Q: What does PBE+D3(BJ) give for orthorhombic silicon disulfide (+1.2% strain applied along the [100] axis)?
A: The incompressibility is 17 GPa.

Q: What does rSCAN give for CsCl-type cobalt aluminide?
A: The density of states within about 0.4 eV of the Fermi energy is 0.454 states/eV per atom.